{"compound": "bare Mo(110)", "system": "reaction Ru(acac)2(CO)2 → C12H13O6Ru* + H* (by C-H scission; Ru(acac)2(CO)2 = bis(acetylacetonato)dicarbonylruthenium), 1.54 nm² cell", "method": "rev-vdW-DF2//r2SCAN+rVV10", "remark": "not checked against measurements", "annealed-surface reaction energy, separated reactants to adsorbed products [eV]": -5.95}
{"compound": "bare Ru(0001)", "system": "reaction Ru(acac)3 → C15H20O6Ru* + H* (by C-H scission; Ru(acac)3 = tris(acetylacetonato)ruthenium), 1.57 nm² cell", "method": "optB88-vdW//r2SCAN+rVV10", "remark": "not checked against measurements", "annealed-surface reaction energy, separated reactants to adsorbed products [eV]": -3.51}
{"compound": "bare NiAl(110) surface", "system": "reaction HfCp(NMe2)3 → Hf(C5H5)(NMe2)2* + NMe2* (HfCp(NMe2)3 = (cyclopentadienyl)tris(dimethylamido)hafnium), lateral cell area: 0.92 nm²", "method": "rev-vdW-DF2//r2SCAN+rVV10", "remark": "not checked against measurements", "reaction energy with the products still adsorbed, referenced to the separated reactants [eV]": -0.88}
{"compound": "pristine W(110)", "system": "reaction [C2H5O]* + MoF6 → F* + [C2H5O]MoF5* at a full inhibitor layer of ethanol (bound by EtOH → C2H5O* + ½ H2; 6.7 per nm²), less one molecule per cell,, lateral cell area: 1.48 nm²", "method": "rev-vdW-DF2//r2SCAN+rVV10", "remark": "not checked against measurements; other bonds change too; the reference layer relaxed to a lower form", "reaction energy with the products still adsorbed, referenced to the separated reactants [eV]": -2.27, "energy of the separated products relative to the separated reactants [eV]": -0.45}
{"compound": "amorphous HfO2 with 6.7 F per nm²", "system": "reaction HfCl4 → HfCl4* (between the inhibitors) at a full inhibitor layer of aniline (bound by aniline → aniline*; 3.3 per nm²), less one molecule per cell,, 1.19 nm² cell", "method": "ωB97M-V//r2SCAN+rVV10", "remark": "not checked against measurements; one patch of a glass that a learned potential made; the slab has a lower form", "reaction energy with the products still adsorbed, referenced to the separated reactants [eV]": -2.08}
{"compound": "bare TiN(100) surface", "system": "reaction RuCpEt(CO)2 → Ru(C5H5)(CO)2* + Et* (RuCpEt(CO)2 = dicarbonyl(cyclopentadienyl)(ethyl)ruthenium), lateral cell area: 1.16 nm²", "method": "optB88-vdW//r2SCAN+rVV10", "remark": "not checked against measurements", "annealed-surface reaction energy, separated reactants to adsorbed products [eV]": -2.15}
{"compound": "wurtzite CoO(0001) with 5.7 bridging OH per nm² (a model of cobalt's native oxide)", "system": "reaction [C4H9S]* + MoO2Cl2 → Cl* + [C4H9S]MoO2Cl at a full inhibitor layer of butanethiol (bound by BuSH + OH* → C4H9S* + H2O; 5.7 per nm²), less one molecule per cell,, 1.40 nm² cell", "method": "HSE06-D3(BJ)//r2SCAN+rVV10", "remark": "not checked against measurements; its electronic state is in doubt; other bonds change too", "reaction energy with the products still adsorbed, referenced to the separated reactants [eV]": -0.27}
{"compound": "Si0.5Ge0.5(100) surface in which each Si–Ge dimer has OH on Si and H on Ge, with the OH alternating between the two sides of the row", "system": "reaction Ge-H* + Hf(NMe2)4 → Ge-Hf(NMe2)3* + HNMe2 (Hf(NMe2)4 = tetrakis(dimethylamido)hafnium), lateral cell area: 1.22 nm²", "method": "ωB97M-V//r2SCAN+rVV10", "remark": "not checked against measurements; one random arrangement of the alloy", "reaction energy with the products still adsorbed, referenced to the separated reactants [eV]": -1.50, "energy of the separated products relative to the separated reactants [eV]": -0.49, "overall reaction energy, separated reactants to separated products (annealed surface) [eV]": -0.63, "ΔE_des (gaseous product) [eV]": 1.01}
{"compound": "bare W2N(001) isostructural with tetragonal β-Mo2N", "system": "reaction HfCl4 → HfCl3* + Cl*, lateral cell area: 1.46 nm²", "method": "optB88-vdW//r2SCAN+rVV10", "remark": "not checked against measurements; a structure isn't fully relaxed; its electronic state is in doubt; the slab has a lower form", "reaction energy with the products still adsorbed, referenced to the separated reactants [eV]": -3.26}
{"compound": "amorphous SiO2 with 4.1 OH/nm²", "system": "reaction O-H* + CoCp(CO)2 → O-Co(CO)2* + CpH (CoCp(CO)2 = dicarbonyl(cyclopentadienyl)cobalt) at a full inhibitor layer of acetic acid (bound by AcOH + OH* → C2H3O2* + H2O; 3.4 per nm²), lateral cell area: 1.45 nm²", "method": "r2SCAN+rVV10", "remark": "not checked against measurements; one patch of a glass that a learned potential made; the slab has a lower form", "reaction energy with the products still adsorbed, referenced to the separated reactants [eV]": 1.39, "energy of the separated products relative to the separated reactants [eV]": 1.54}
{"compound": "H-passivated Ge(100)-2×1 with each dimer atom bonded to one H", "system": "reaction Ge-H* + MoOCl4 → Ge-(MoOCl4·H)*, lateral cell area: 1.28 nm²", "method": "r2SCAN+rVV10", "remark": "not checked against measurements", "reaction energy with the products still adsorbed, referenced to the separated reactants [eV]": -0.16}
{"compound": "OH-terminated disordered RuO2 layer on Ru(0001) at 3.8 OH/nm², modelling native ruthenium oxide", "system": "reaction [C2H3O2]* + Ru(EtCp)2 → EtCp* + [C2H3O2]Ru(EtCp) (Ru(EtCp)2 = bis(ethylcyclopentadienyl)ruthenium) at a full inhibitor layer of acetic acid (bound by AcOH + OH* → C2H3O2* + H2O; 3.8 per nm²), lateral cell area: 1.57 nm²", "method": "r2SCAN+rVV10", "remark": "not checked against measurements; one patch of a glass that a learned potential made", "energy of the separated products relative to the separated reactants [eV]": 2.67}
{"compound": "hydroxylated monoclinic ZrO2(-111), with 4.5 bridging OH per nm²", "system": "reaction O-H* + Ru(EtCp)(dmpd) → O-Ru(EtCp)* + Hdmpd (Ru(EtCp)(dmpd) = (2,4-dimethylpentadienyl)(ethylcyclopentadienyl)ruthenium), 1.33 nm² cell", "method": "r2SCAN+rVV10", "remark": "not checked against measurements", "reaction energy with the products still adsorbed, referenced to the separated reactants [eV]": -0.48, "energy of the separated products relative to the separated reactants [eV]": 0.35, "ΔE_des (gaseous product) [eV]": 0.82}
{"compound": "amorphous InGaZnO4 with 6.9 OH/nm²", "system": "reaction MoF6 → MoF5* + F* (with one of the surface's O pulled off it and onto the Mo), lateral cell area: 1.16 nm²", "method": "ωB97M-V//r2SCAN+rVV10", "remark": "not checked against measurements; one patch of a glass that a learned potential made; other bonds change too; the slab has a lower form", "reaction energy with the products still adsorbed, referenced to the separated reactants [eV]": -2.47}
{"compound": "Si(100)-(2×1), with one OH and one H on each dimer, and every OH on the same side of the row", "system": "reaction O-[C3H9Si]* + Hf(NMe2)4 → O-Hf(NMe2)3* + [C3H9Si]NMe2 (Hf(NMe2)4 = tetrakis(dimethylamido)hafnium) at a full inhibitor layer of (dimethylamino)trimethylsilane (bound by SiMe3(NMe2) + H* → SiC3H9* + C2H7N; 3.4 per nm²), less one molecule per cell,, 1.18 nm² cell", "method": "r2SCAN+rVV10", "remark": "not checked against measurements", "reaction energy with the products still adsorbed, referenced to the separated reactants [eV]": 0.20}
{"compound": "non-crystalline Si3N4 with 4.3 surface NH2 and 4.3 surface NH per square nanometer", "system": "reaction N-H* + MoCp2H2 → N-MoH(C5H5)2* + H2 (MoCp2H2 = bis(cyclopentadienyl)dihydridomolybdenum) at a full inhibitor layer of acetic acid (bound by AcOH + NH2* → C2H3O2* + NH3; 4.3 per nm²), lateral cell area: 1.16 nm²", "method": "r2SCAN+rVV10", "remark": "not checked against measurements; its edge-sharing tetrahedra may be unusually reactive; one patch of a glass that a learned potential made; the slab has a lower form", "reaction energy with the products still adsorbed, referenced to the separated reactants [eV]": 1.00}
{"compound": "pristine Cu(111)", "system": "reaction C2H2N3* + H2O → triazole + OH* at a full inhibitor layer of 1,2,4-triazole (bound by triazole → C2H2N3* + ½ H2; 5.4 per nm²), lateral cell area: 1.48 nm²", "method": "rev-vdW-DF2//r2SCAN+rVV10", "remark": "r2SCAN+rVV10 missed its lab check on layers' densities and losses", "energy of the separated products relative to the separated reactants [eV]": 0.47}
{"compound": "bare Co(0001)", "system": "reaction C4H7O* + H2O → butanal + OH* at a full inhibitor layer of butanal (bound by butanal → C4H7O* + ½ H2; 6.1 per nm²), 1.47 nm² cell", "method": "RPBE//r2SCAN+rVV10", "remark": "r2SCAN+rVV10 missed its lab check on layers' densities and losses; other bonds change too", "energy of the separated products relative to the separated reactants [eV]": -0.44, "ΔE_des (gaseous product) [eV]": -2.18}
{"compound": "amorphous MoO3 surface bearing 4.1 OH groups per square nanometer, a model of the native oxide on Mo metal", "system": "reaction RuCp2 → C10H9Ru* + H* (by C-H scission, and then H2O leaves to the gas, taking the surface's OH with it; RuCp2 = bis(cyclopentadienyl)ruthenium), lateral cell area: 1.46 nm²", "method": "HSE06-D3(BJ)//r2SCAN+rVV10", "remark": "not checked against measurements; a structure isn't fully relaxed; its electronic state is in doubt; one patch of a glass that a learned potential made; the path was followed in a higher electronic state", "reaction energy with the products still adsorbed, referenced to the separated reactants [eV]": -1.73, "ΔE_des (gaseous product) [eV]": 1.77}
{"compound": "amorphous Al2O3 with 7.2 OH/nm²", "system": "reaction O-H* + Ru(acac)3 → O-Ru(acac)2* + Hacac (Ru(acac)3 = tris(acetylacetonato)ruthenium), lateral cell area: 2.22 nm²", "method": "HSE06-D3(BJ)//r2SCAN+rVV10", "remark": "not checked against measurements; one patch of a glass that a learned potential made; other bonds change too; the product isn't quite the equation's; the slab has a lower form", "energy of the separated products relative to the separated reactants [eV]": 0.51}
{"compound": "amorphous WO3 with 4.1 OH per nm² (a model of tungsten's native oxide)", "system": "reaction C4H10O3P* + H* → C4H10 + HO3P* at a full inhibitor layer of butylphosphonic acid (bound by BuPO3H2 + OH* → PC4H10O3* + H2O; 1.4 per nm²), 1.46 nm² cell", "method": "rev-vdW-DF2//r2SCAN+rVV10", "remark": "r2SCAN+rVV10 missed its lab check on layers' densities and losses; one patch of a glass that a learned potential made; other bonds change too", "energy change of reaction, with the products still adsorbed [eV]": 0.77, "overall reaction energy to the desorbed, non-interacting products [eV]": 1.12, "ΔE_des (gaseous product) [eV]": 0.35}
{"compound": "bare cubic TaN(100), distorted", "system": "reaction MoCl5 → MoCl4* + Cl* at a full inhibitor layer of pyridine (bound by pyridine → C5H4N* + ½ H2; 5.2 per nm²), 1.54 nm² cell", "method": "optB88-vdW//r2SCAN+rVV10", "remark": "not checked against measurements; a product has no bond to the surface, and might desorb; its electronic state is in doubt; the ideal slab's distortion is peculiar to this cell; the reference layer relaxed to a lower form", "reaction energy with the products still adsorbed, referenced to the separated reactants [eV]": -1.21}
{"compound": "hydroxylated (0001) surface of wurtzite ZnO with 5.6 bridging OH groups per nm²", "system": "reaction O-[C3H9Si]* + MoCl5 → O-MoCl4* + [C3H9Si]Cl at a full inhibitor layer of (dimethylamino)trimethylsilane (bound by SiMe3(NMe2) + H* → SiC3H9* + C2H7N; 2.8 per nm²), lateral cell area: 1.44 nm²", "method": "optB88-vdW//r2SCAN+rVV10", "remark": "not checked against measurements; a surface atom is drawn up, over an unknown barrier; may be too low, as electrons probably enter the slab's coarsely sampled conduction band; other bonds change too; the polar slab has an unscreened field", "reaction energy with the products still adsorbed, referenced to the separated reactants [eV]": -2.07, "energy of the separated products relative to the separated reactants [eV]": -1.89}